Simulation summary

Task: estimate the r2SCAN result for SnZrTiS₂Se₄ in Cm, no. 8 (remark: doubtful: it includes the strain energy of another functional's geometry).
Answer: energy of mixing from TiSn2S2Se4 and TiZr2S2Se4 in the C2/m structure 10.15 meV/atom